First-principles data

rVV10 gives ordered GeS₁.₅Se₀.₅ [Cm, No. 8] an E_form of -0.32 eV/atom.